We ran r²SCAN on 2H-niobium disulphide and found that its maximum atomic magnetic moment μ_max is 0.44 Bohr magnetons, its magnetisation μ0M is 0.00 T and its ferromagnetic stabilization energy relative to the lowest competing magnetic order is -6 meV per magnetic atom. When TiB2 in Cmmm is calculated with r²SCAN, the calculated energy band gap is 0.0 eV. Experimentally, TiB2 (phase not stated) has a band gap of 0 eV (a metal, no gap). When MgNiZnSn in F4̄3m is calculated with r²SCAN, the V/N is 16 A^3/atom. When ScGa₂ in P6/mmm is calculated with r²SCAN, the volumetric mass density is 5.84 g/cc, the energy relative to competing phases is 12 meV/atom, the atomization energy per atom is 3.85 eV/atom and the density of states at the Fermi level is 0.37 per eV per atom. When ZnCo₃Fe₈O₁₆ in P1 is calculated with r²SCAN+U, the maximum atomic magnetic moment μ_max is 3.96 Bohr magnetons, the magnetisation μ0M is 0.51 T and the ferromagnetic stabilization energy relative to the lowest competing magnetic order is -159 meV per magnetic atom. When Li₇Mn₃N₆ in P3̄1m is calculated with r²SCAN (remark: the magnetic order is undecided), the net magnetic moment μ is 0.0 μ_B/atom. We ran r²SCAN+U on MnCrWO₆ in Pc and found that its formation enthalpy is -2.2 eV/atom. We ran r²SCAN on K₃LiBe₇F₁₈ in P1̄ and found that its formation enthalpy is -3.4 eV/atom. We ran r²SCAN on FrRbHfF6 in F-43m and found that its V/N is 21 A^3/atom. When CrPu₂VO₆ in P2₁/c is calculated with r²SCAN, the V/N is 12 A^3/atom. We ran r²SCAN on GdRuPO in P4/nmm and found that its bulk modulus K is 122 GPa. When BaZnOS in Cmcm is calculated with r²SCAN+rVV10, the shear modulus is 41 GPa and the elastic modulus (E) is 103 GPa. We ran r²SCAN+U with independent particles and r²SCAN+U's gap on FeV₂SbO₈ in Cmmm (gap: own, wavelength: 589, thickness: 500) and found that its variation of the optical absorption onset with polarisation is 0.26 eV, its linear absorption coefficient at a wavelength of 589 nm is 6.52 per μm, its maximum theoretical power conversion efficiency (PCE) of a solar absorber layer 500 nm thick is 15.6 % and its high-frequency dielectric constant ε∞ in the independent-particle approximation is 6.73. When GdHg₂ in P6/mmm is calculated with r²SCAN, the V/N is 24 A^3/atom. We ran r²SCAN+rVV10 on KEuCl3 in Cmcm and found that its formation enthalpy is -2.6 eV/atom. We ran r²SCAN on ThOF₂ (thorium oxydifluoride) in Pm and found that its formation enthalpy is -4.3 eV/atom. When ThOF2 (phase not stated) is measured, the formation enthalpy is -1669 kJ/mol (298 K).